Calculated properties

With r2SCAN meta-GGA, we obtain for Cd$_{4}$HgSe$_{5}$ in P3m1 ((0001)-plane biaxial strain: +2.4%, cell clamped out of plane) a calculated bandgap energy of 0.32 eV.